- a-InGaZnO4, O atom (bonded to 3 In and 1 Ga; 3.26 Å from the defect) at interstitial H (charge +1; as a hydroxyl; nearest metals Zn at 2.5 Å, Zn at 2.5 Å, In at 2.6 Å, In at 2.8 Å and In at 3.1 Å): r²SCAN (remark: such values missed their lab check; a learned potential made the glass; includes a lasting rearrangement of the glass) electric quadrupole coupling constant C_Q of the O-17 nucleus 2.89 MHz, quadrupolar asymmetry 0.62